{"formula": "AuNa3Br4", "sg": "I4/mmm", "xc": "PBE", "volume [Å³/atom]": 26.7}
{"formula": "Ba2TiPbO6", "sg": "P4/mmm", "xc": "MACE-MPA-0 (machine-learned potential)", "remark": "without LO-TO splitting", "highest zone-center phonon frequency [cm-1]": 643}
{"formula": "SnGeSi6", "sg": "R3m", "xc": "GFN1-xTB (tight binding)", "bulk modulus [GPa]": 82}
{"formula": "InI3", "case": "sheet", "xc": "PW91", "calculated smallest direct gap [eV]": 1.991}
{"formula": "Zn3Rb2GeAs4", "sg": "C222", "xc": "PBEsol", "remark": "doubtful", "density of states within about 0.2 eV of the Fermi level [states/eV per atom]": 0.121}
{"formula": "AlFe3O6", "sg": "R3", "xc": "PBEsol", "volume [Å³/atom]": 9.4}
{"formula": "SnGe", "sg": "P63mc", "case": "+2.4% equibiaxial strain in (11-20)", "xc": "GFN1-xTB (tight binding)", "energy relative to the unstrained cell [meV/atom]": 10.80, "mean in-plane stress, positive in tension [GPa]": 2.509}
{"formula": "purple plague (AuAl2)", "sg": "Fm-3m", "xc": "CHGNet 0.3.0 (machine-learned potential)", "longitudinal speed of sound in a polycrystal [km/s]": 3.864, "transverse speed of sound in a polycrystal [km/s]": 0.801, "elastic Debye temperature [K]": 103.0, "lab value": "Debye temperature = 297 K (CaF2 type, calorimetric, from 1.4-4.2 K heat capacity, low-temperature calorimetry)"}